Calculated properties

r²SCAN+rVV10 run on W(CO)6 on the bare surface of amorphous InGaZnO4, coverage 0.86 per nm², intact (remark: one small patch, and a learned potential made the glass; a bond of the surface opens) finished: shortest bond from adsorbate W to surface Ga = 2.72 Å, shortest bond from adsorbate O to surface Zn = 2.05 Å, shortest bond from adsorbate C to surface O = 1.31 Å, largest change in W–C bond distance upon adsorption = 0.228 Å, largest change in C–O bond distance upon adsorption = 0.115 Å